Computed values

With DFT (r2SCAN), we obtain for interstitial W in Si2CN4 in Aea2 a nearest-neighbour W–N distance, charge state +3 of 2.01 Å, a nearest-neighbour W–N distance, charge state +2 of 2.02 Å, a nearest-neighbour W–N distance, charge state +1 of 2.01 Å, a nearest-neighbour W–N distance, charge state 0 of 2.04 Å, a nearest-neighbour W–C distance, charge state -1 of 2.08 Å and a nearest-neighbour W–C distance, charge state -3 of 2.08 Å.